ordered ScTa$_{0.5}$Nb$_{0.5}$O$_{4}$ [P2, no. 3], -2.25% [001] uniaxial strain by SevenNet-0 (machine-learned potential) => energy relative to the unstrained cell 3.637 meV/atom, uniaxial stress, positive in tension -4.223 GPa